| Crystal | Symmetry | System | Method | Remark | Result |
|---|---|---|---|---|---|
| ScInPbCl6 | P312 | on the lattice of ScInPbBr6 | r2SCANh | - | calculated Eg^dir 4.615 eV |
| Fe2Pt | Fd-3m | - | HSE06 | doubtful | formation energy per atom -0.3 eV/atom |
| Cd5SSe4 | R3m | - | DD-RSH-CAM | - | calculated band gap 1.9 eV |
| Mo3S5Te | P31m | - | rVV10 | - | lowest optical-branch frequency at the BZ center (negative for an imaginary mode) -81.59 cm^-1 |
| W2SiP | P4mm | - | PBEsol | - | C13 149.7 GPa; C33 467.9 GPa; C44 183.0 GPa; Poisson's ratio (Hill) 0.219; polycrystalline longitudinal elastic wave velocity vl 6.162 km/s; isotropic aggregate VS 3.696 km/s |
| HfZrSn2Se8 | P-1 | - | revTPSS | doubtful: it includes the strain energy of another functional's geometry | ΔE_mix vs. C2/m ZrSnSe4 and C2/m HfSnSe4 0.192 meV per atom |
| Cu2GaBSe4 | I-4 | - | PBEsol | - | C33 117.2 GPa; C44 50.92 GPa; Poisson's ratio (Hill) 0.299; polycrystalline longitudinal elastic wave velocity vl 4.861 km/s; isotropic aggregate VS 2.604 km/s; Debye temperature derived from elastic moduli 324.9 K |
| MgSc2Ti | P4/mmm | - | MACE-MPA-0 (machine-learned potential) | doubtful: it relaxed to a cell whose proportions differ from the given one's by over 8% | G_Hill 33.44 GPa; E_VRH 83.87 GPa; C11 134.6 GPa; C12 2.47 GPa; C13 44.23 GPa; C33 67.35 GPa |